First-principles data

We ran r2SCAN+rVV10 on the reaction Zr(tfac)2* + 2 F* → Zr vacancy + ZrF2(tfac)2(g) (tfac = trifluoroacetylacetonate) at a top Zr atom (originally bonded to 6 F) on (100) surface of β-ZrF<sub>4</sub> (1.54 nm² supercell) (remark: not checked against measurements; a state may be metastable; crowded by its periodic images) and found that its energy cost of releasing the etch product from the surface into the gas phase is 4.00 eV.
We ran HSE06 on the phosphorus–lithium complex (P<sub>N</sub>–Li<sub>Ga</sub>) in hexagonal GaN (charge -1, spin 1/2, about C3v symmetry, nucleus: N with 3 Ga at 1.89 to 1.90 Å and 1 Li at 1.96 Å, 3.1 Å from the atom with the most spin, mean of 3 alike) and found that its spin-up minus spin-down p occupation in the atom's PAW sphere is 0.060 electrons.
When the hydrogen–silicon complex (H<sub>i</sub>–Si<sub>Hf</sub>) in HfSiO<sub>4</sub> in I4<sub>1</sub>/amd (charge-state-specific ground-state geometry) is calculated with HSE06 (remark: the supercell may bias an open shell's anisotropy; not checked against measurements), the slope of defect formation energy vs. (001) biaxial tensile strain, charge state +2, Fermi level at VBM is 243 meV/%, the dE_f/dε for uniaxial stress ∥ [100] (ε > 0 in tension, q = +2, E<sub>F</sub> = E<sub>VBM</sub>, min. over orientations) is 36 meV/% and the max. dE_f/dε over orientations (uniaxial stress ∥ [100], tensile ε > 0, q = +2, E<sub>F</sub> = E<sub>VBM</sub>) is 196 meV/%.
We ran PBE0-D3(BJ)/SMD//B3LYP-D4 on the reaction in which water breaks the Si-F bond of aqueous Si(OH)<sub>3</sub>-F (associative pathway in pure water, 6 extra explicit H2O) (remark: this method missed its lab check) and found that its ΔG(separated reactants → reactant complex) at 25 °C is -4.6 kJ mol⁻¹, its first transition-state free energy referenced to the reactants at infinite separation (silicon–oxygen bond formation, 25 °C) is 35.5 kJ mol⁻¹, its free energy of intermediate 1 (adduct) at 25 °C with respect to the separated reactants is 28.1 kJ mol⁻¹, its ΔG of the second intermediate vs. separated reactants (adduct, 25 °C) is 40.5 kJ mol⁻¹, its ΔG(TS3, Si–F cleavage) vs. separated reactants at 25 °C is 60.4 kJ mol⁻¹ and its free energy of the product complex with respect to the isolated reactants at 25 °C is 12.1 kJ mol⁻¹.